HSE06 hybrid DFT run on SrNiSO6 (P312), -0.5% biaxial strain in the (0001) plane finished: calculated energy gap = 3.1 eV